Simulation summary

Q: What does DFT-r2SCAN give for Ca substituting for Ni in L12 PtNi3 in Pm-3m (1 in 24)?
A: The density of states within about 0.4 eV of the Fermi energy is 1.100 states/eV per atom, the spin polarisation of the electronic states near the Fermi level is -69.55 % and the highest spin magnetic moment among all atomic sites is 0.951 Bohr magnetons.

Task: estimate the DFT-r2SCAN result for the (001) facet of Y2Pt6Al in C2/m (6.0 Å thick film).
Answer: mean distance to the closest neighbouring atom 2.551 Å, film thickness measured between the outermost atomic centers 3.601 Å and shortest nearest-neighbor distance 2.432 Å

Q: What does DFT-r2SCAN give for the Ge_In defect in Pd3In in Pm-3m (1 out of 8)?
A: The substitution energy E_sub is 0.57 eV.

Task: estimate the HSEsol result for Ag2Cd4InGaSe8 in Amm2 (remark: doubtful: it includes the strain energy of another functional's geometry).
Answer: excess enthalpy over a mechanical mixture of I-42m AgCd2GaSe4 and I-42m AgCd2InSe4 3.003 meV/atom